formula, space group, system, method, remark, ²⁹Si a_iso [MHz], anisotropic part b of the silicon-29 hyperfine interaction (where A∥ = a + 2b) [MHz]
diamond cubic Si, Fd3̄m, "carbon-zinc pair (C_Si–Zn_Si), charge 0, spin 1, about C3v symmetry, nucleus: Si with 4 Si at 2.36 Å, 5.95 Å from the atom with the most spin, mean of 6 alike", r²SCAN on HSE06 geometries, the isotropic part lacks core polarization, -3.11, -1.17